First-principles data

LAK on r²SCAN geometries predicts that an O atom (bonded to 1 Ga and 3 Zn at 1.87 to 2.26 Å) in a-InGaZnO (In:Ga:Zn = 3:1:2) (defect-free, quenched sample 5) (remark: such values missed their lab check; a learned potential made the glass) has an electric quadrupole coupling constant C_Q of the O-17 nucleus of -3.68 MHz.